DFT results

We ran r²SCAN+rVV10 on TiReRuSb in P4/nmm and found that its volume is 15 Å³ per atom.
When Gd1 H6 Mn2 in F-43m (element: H) is calculated with a learned potential, harmonic, on a structure that the potential relaxed and DFT didn't, the lowest optical phonon at Γ (negative if imaginary) by a learned potential is -96 cm⁻¹, the highest phonon at Γ without the LO shift by a learned potential is 1743 cm⁻¹, the lowest phonon among the waves that double the cell (negative if imaginary) by a learned potential is -111 cm⁻¹, the most imaginary phonon (negative, or 0 if there is none) by a learned potential is -111 cm⁻¹ and the top of the phonon spectrum by a learned potential is 1767 cm⁻¹.
When P2O5 in Fdd2 is calculated with r²SCAN, of the electrons alone, at long wavelengths, the birefringence is 0.044 and the refractive index is 1.575. When P2O5 (Fdd2) is measured, the size of the birefringence is 0.044 (orthorhombic (metastable)) and the refractive index is 1.545 (orthorhombic, at 589 nm, least principal value, metastable phase).
When Au1 Li1 S1 in Cmcm is calculated with r²SCAN+rVV10, the density is 6.71 g/cm³, the energy above competing phases is 74 meV/atom and the cohesive energy is 3.56 eV/atom.
When Ca1 Sn3 in Pm-3m is calculated with anisotropic Eliashberg theory in PBEsol, the superconducting temperature by anisotropic Eliashberg theory is 0.1 K.
We ran r2SCAN on Al1 Mg1 in P4/mmm and found that its density is 2.27 g/cm³, its energy above competing phases is 22 meV/atom, its cohesive energy is 2.65 eV/atom and its states at Fermi level is 0.38 per eV per atom.
We ran r2SCAN on Ce1 P2 Ru2 in I4/mmm and found that its density is 8.31 g/cm³, its cohesive energy is 5.78 eV/atom and its states at Fermi level is 0.61 per eV per atom.
We ran r²SCAN, averaged at 300 K on As2 Ba1 Cd2 in P-3m1 and found that its mean hole mass is 0.25 mₑ.